Simulation summary

* amorphous SiO2 with 4.1 OH/nm², band of the C-C stretch of CH bonded to two C (mixed with the skeletal bend at CH bonded to two C; bend of CH bonded to two C; the 4th highest in wavenumber of 4 such; one mode per cell) at the reacting site after the step O-H* + SiPh(OMe)3 → O-SiPh(OMe)2* + MeOH, computational cell 1.5 nm² in area: r2SCAN+rVV10 (remark: not checked against measurements; one small patch, and a learned potential made the glass; the product may have lower forms) integrated IR absorption intensity per cell, polarised along the surface normal 0.9 km/mol
* W on N's site in free-standing monolayer h-BN: rev-vdW-DF2 (remark: such values missed their lab check) donor level (+/0) above Ev 0.18 eV, defect level ε(+1/0) with respect to the vacuum level -5.80 eV, acceptor level (0/-) above Ev 3.01 eV, defect level ε(0/-1) with respect to the vacuum level -2.96 eV
* layer of atomically adsorbed chlorine on the (010) face of NiSi terminated by Ni and Si (indexed with b < a < c), slab area 1.16 × 10⁻¹⁴ cm² per cell: rev-vdW-DF2 (remark: not checked against measurements) average formation energy per adsorbed species at 11.3 per square nanometre, relative to Cl2 in the gas phase -1.57 eV
* one F atom on free-standing monolayer 1H-MoS2 with O in place of one S of the upper face, where it lands from above: rev-vdW-DF2 on r2SCAN+rVV10 geometries total magnetization 1 μB
* net reaction Mo(CH2CHCH2)4(gas) + 2 CH3CH(CH3)OH(gas) → Mo(solid) + 2 CH3C(CH3)O(gas) + 4 CH3CHCH2(gas): rev-vdW-DF2 (remark: this method missed its lab check, putting depositions too far uphill) electronic reaction energy ΔEr -0.64 eV, Gibbs free energy of reaction at 200 °C and 1 bar partial pressure of each gas -3.98 eV, Gibbs free energy of reaction at 300 °C and 1 bar partial pressure of each gas -4.62 eV, Gibbs free energy of reaction at 400 °C and 1 bar partial pressure of each gas -5.25 eV
* aqueous oxidation of the Si-Si bond of Si(OH)3-SiH3 (a cluster model of silicon) by H2O2 with H3O⁺, multi-step oxidation pathway, 3 extra explicit waters, 1 mol L⁻¹ pre-associated etchant: PBE0-D3(BJ)/SMD//B3LYP-D4 (remark: this method missed its lab check; the change with temperature is unreliable) log10 of the pseudo-first-order Eyring rate constant per bond in s⁻¹ at 80 °C and 1 mol/L preassociated etchant -0.2
* the reaction CH3N(CH)CH2* → CH3NCH2* + CH* on Al/Rh-terminated RhAl(110): harmonic transition-state theory on RPBE//rev-vdW-DF2 decadic logarithm of the forward rate coefficient in s⁻¹ at 200 °C -3.4, decadic logarithm of the forward rate coefficient in s⁻¹ at 300 °C -0.6, decadic logarithm of the forward rate coefficient in s⁻¹ at 400 °C 1.4, 300 °C reverse rate constant per site at unit coverages, log10(k/s⁻¹) 6.1
* the gas-phase dissociative ionization e⁻ + P(OEt)3 → P(OEt)2 + OEt⁺ (rearranged) + 2 e⁻: ωB97M-V//ωB97X-D3(BJ) (remark: not checked against measurements) reaction threshold energy from thermochemistry at 0 K 10.21 eV
* bare Cu(111), ordered monolayer of the phosphonic acid C12H11O3P (R-PO(OH)2 → RPO3H* + ½ H2, R = biphenyl-4-yl), 3.64 molecules per nm², 1 per cell: optB88-vdW on rev-vdW-DF2 geometries (remark: this kind of calculation missed its lab check; such changes were mostly too negative; noisy by about 0.05 eV) coating-induced work function change -0.94 eV
* ZrSi2 (Cmcm, orthorhombic), (021) face, outer planes as cut: Si/Si/Zr/Zr at depths of 0.0/0.4/1.0/1.3 Å, axes: 3.7 × 14.8 × 3.7 Å: r2SCAN+rVV10//rev-vdW-DF2 (remark: not checked against measurements) work function φ 4.88 eV; vs expt.: ZrSi2 (Cmcm): work function 3.95 eV
* amorphous In-Ga-Zn oxide (In:Ga:Zn = 2:1:1), Zn atom (bonded to 6 O; to 4 O without the defect; 3.79 Å from the defect) at an O vacancy (charge +2; the missing O was bonded to 3 In and 1 Zn; nearest metals In at 2.4 Å, Zn at 2.5 Å, In at 2.6 Å, In at 2.6 Å and In at 3.4 Å): r2SCAN (remark: such values missed their lab check; a learned potential made the glass) QCC C_Q for Zn-67 17.2 MHz, electric field gradient asymmetry parameter 0.65
* an isolated pair of neutral Al and Tl atoms, lowest electronic state found: scalar-relativistic r2SCAN ε_HOMO(R = 2 Å) -4.71 eV, ε_HOMO(R = 2.2 Å) -4.48 eV, ε_HOMO(R = 2.4 Å) -4.26 eV
* Re2SbO6 (C2/c, monoclinic), r2SCAN-relaxed structure, b < c < a: LAK + Boltzmann transport with a constant relaxation time (remark: the same calculation in r2SCAN missed its lab check on Hall coefficients for a constant mean free path; so anisotropic that a polycrystal's value can lie far from the mean; numerically unsure, as it hardly conducts in one direction) directional mean of the ordinary Hall coefficient for ωcτ ≪ 1 at 295 K (RH < 0 for electrons) -5.42 ×10⁻¹⁰ m³/C
* the gas-phase reaction SiHMe3 + HF → SiMe3F + H2: transition-state theory on r2SCAN-D4//PBE0-D3(BJ) (remark: not checked against measurements; the barrier from the reactants' complex may be much higher) log10(k′/s⁻¹), with k′ the pseudo-first-order rate constant at 100 Pa co-reactant and 200 °C -7.6, log10(k′/s⁻¹), with k′ the pseudo-first-order rate constant at 100 Pa co-reactant and 300 °C -5.7, log10(k′/s⁻¹), with k′ the pseudo-first-order rate constant at 100 Pa co-reactant and 400 °C -4.4
* gas-phase reaction Mg(CF3)Cl → MgCl + CF3: a collision-limit estimate on r2SCAN-D4//PBE0-D3(BJ) (remark: not checked against measurements) common logarithm of an upper bound on the high-pressure-limit rate constant in s⁻¹ at 200 °C -8.7, common logarithm of an upper bound on the high-pressure-limit rate constant in s⁻¹ at 300 °C -4.1, common logarithm of an upper bound on the high-pressure-limit rate constant in s⁻¹ at 400 °C -0.9
* clean RuAl(110), B atom (in B2H4; bonded to 2 H and B, and to 2 Ru of the surface) of reacted B2H6 (split into B2H4 (on Ru) and 2 × H (on Ru)), 1.00 nm⁻² coverage: r2SCAN ΔSCF on r2SCAN+rVV10 geometries (remark: not checked against measurements; other products may be lower) B 1s binding energy shift with respect to B bound to 4 H and another B in gaseous B2H6 (adsorbate-free surface's work function added) -2.71 eV, initial-state component of the B 1s binding-energy shift with respect to B bonded to 4 H and another B in the free B2H6 molecule (vacuum-referenced by adding the adsorbate-free surface's work function) 1.33 eV, B 1s final-state shift vs. B bonded to 4 H and one B in gas-phase B2H6 after addition of the adsorbate-free substrate's work function -4.04 eV
* wurtzite AlN with Mg on 12.5% of the cation sites and compensating vacancies on 4.17% of the N sites, stress-free, one quasi-random Al42Mg6N46 cell: r2SCAN piezoelectrically stiffened longitudinal sound velocity along the c axis 10.35 km s⁻¹
* a free-standing (111) film of 4 cation layers cut from monoclinic (P21/c) Hf0.5Zr0.5O2, Hf and Zr in alternate planes, bare: one-shot HSE06 on r2SCAN+rVV10 orbitals and geometries (remark: not checked against measurements) γ_surf (mean of both faces) 1.30 J/m^2, total energy relative to the bulk m-phase (P21/c) 496.3 meV per cation
* iron–gallium neutral-atom pair in isolation, lowest potential curve found, separated-atom asymptote set to zero: scalar-relativistic CCSD(T) (remark: not checked against measurements) pair potential V(r) at r = 1 Å 94.40 eV, pair potential V(r) at r = 1.2 Å 37.79 eV, pair potential V(r) at r = 1.3 Å 23.97 eV, pair potential V(r) at r = 1.4 Å 15.23 eV, pair potential V(r) at r = 1.5 Å 9.649 eV, pair potential V(r) at r = 1.8 Å 1.879 eV
* single Ni atom on freestanding 1H-MoTe2 monolayer with one Te vacancy in the top Te layer, adsorption geometry, approach from the underside: r2SCAN+rVV10 Bader charge of Ni -0.27 e, Hirshfeld magnetic moment of Ni 0.00 μB, total magnetisation 0 μB, r_min(Ni–Mo) 2.35 angstrom, r_min(Ni–Te) 2.47 angstrom
* OSG network (SiCOH) of composition Si30C10O55H30 with a third as many CH3 groups as silicon atoms, one CO2 molecule, at rest in the deepest energy well of a single cell, centered 2.32 Å from the closest atom of the undisturbed matrix, with a closest contact of 2.48 Å between O and H: r2SCAN+rVV10 (remark: the glass is a bond-switching model) net AIM charge on the molecule -0.03 e, max. bond length (molecule) 1.169 angstrom, maximum atomic displacement of the glass 0.40 angstrom, glass-network distortion energy ΔE_dist 0.04 eV
* complex of added hydrogen and a trivalent silicon center (back-bonded to three C) near the interface in SiO2-covered 4H-SiC(11-20), 0.8 Å into the 4H-SiC from interface 2: r2SCAN (remark: one site in one model; a lower structure may be missing; the same calculation in HSE06 missed its lab check) energy gain on capture of a free H atom (positive if bound) without change of the charge state 0 3.69 eV, binding energy with respect to free atomic hydrogen (positive when bound) for EF at the valence band edge of 4H-SiC 2.45 eV, H binding energy Eb (free-atom reference, positive if bound, EF at 4H-SiC midgap) 3.69 eV, binding energy relative to an isolated H atom with the Fermi level at the conduction band minimum of 4H-SiC (positive = bound) 3.66 eV
* CH2CHCH2(ads) on CoAl(110), mixed Al–Co termination, slab area 0.91 × 10⁻¹⁴ cm² per cell: RPBE//rev-vdW-DF2 (remark: not checked against measurements; lies above a mixture of thinner and denser layers in rev-vdW-DF2) adlayer formation energy per adsorbate at 5.5/nm², with gaseous CH4 and H2 as reference states 4.05 eV
* o-Hf0.5Zr0.5O2 layer with TiN(111) contacts on both sides and a surplus of 5.6 O atoms per nm², O atom (bonded to 3 Ti at 2.03 to 2.64 Å and 2 Hf at 2.14 to 2.27 Å; 2.3 Å from the defect's centre; 1.5 Å into the orthorhombic Hf0.5Zr0.5O2 from the electrode's outer plane that the polarization points towards) at F on O's site (2.0 Å into the orthorhombic Hf0.5Zr0.5O2 from the electrode's outer plane that the polarization points towards) in a stack: r2SCAN ΔSCF (remark: atoms' shifts narrowly missed their lab check; one small model of the interface; the oxide has a head-to-head domain wall) O 1s binding energy shift with respect to the same atom without the defect -0.32 eV